Simulation summary

We ran DFT-HSE06 on LiCdAlTe3 (C222) and found that its calculated energy gap is 2.39 eV.